formula, space group, theory, volume [Å³ per atom]
Cl5Cs2In3, #12, r2SCAN+rVV10, 33.4